Simulation summary

Formula	Space group	Theory	Remark	Highest phonon wavenumber at q = 0 (without LO–TO splitting) [cm⁻¹]
monoclinic KSbO2	C2/c, monoclinic	r²SCAN	without LO-TO splitting	619
trigonal V5ZrO3	P31m, trigonal	PET-OMat-S (machine-learned potential)	without LO-TO splitting	448